At the PBEsol level, platinum dialuminide (PtAl2) (Fm-3m) (CaF2-type lattice under a superposed hydrostatic pressure of 8 GPa, sheared in the (001) plane in the [110] direction, other stresses relaxed, referenced to the compressed state) (remark: not checked against measurements; in r2SCAN an instability sets in before the peak) shows an ideal shear strength (first peak of the true stress) of 5.96 GPa and an engineering shear strain at the peak stress of 21 %. According to HSE06 on r²SCAN geometries, gallium monophosphide (GaP) (F-43m) ((111)[11-2] shear loading, all other σij = 0) (remark: the same calculation in r2SCAN missed its lab check; another distortion may set in much earlier) has an ideal shear strength (estimated at r2SCAN's peak strain) of 9.18 GPa. At the RPBE level, gallium(III) antimonide (GaSb) (F-43m) ((111)[1-10] shear loading, all other σij = 0) (remark: the same calculation in r2SCAN missed its lab check) shows an ideal shear strength (first peak of the true stress) of 3.94 GPa. According to r2SCAN, ZrN (Fm-3m) (in shear on (110) along [001], other stresses relaxed) (remark: this method missed its lab check; in r2SCAN an instability sets in before the peak) has an ideal shear strength (first peak of the true stress) of 51.7 GPa and a ratio of the ideal strength to the shear modulus of 0.409. According to PBEsol, Rh2Si (Pnma) (Co2Si prototype, b < a < c setting, pure shear stress on (101) along [010], other strains free to relax) (remark: the same calculation in r2SCAN missed its lab check) has an ideal shear strength (first peak of the true stress) of 11.9 GPa. At the PBEsol level, CuBe (Pm-3m) ((112)[-1-11] shear loading, all other σij = 0) (remark: the same calculation in r2SCAN missed its lab check) shows an ideal shear strength (first peak of the true stress) of 4.77 GPa. At the r2SCAN level, Ni2Al3 (P-3m1) (D513 structure, in shear on (0001) along [-12-10], other stresses relaxed) (remark: this method missed its lab check; the indices depend on the axes' setting, which may be turned 180° about c from the usual one) shows an ideal shear strength (first peak of the true stress) of 15.6 GPa and a ratio of the ideal strength to the shear modulus of 0.151.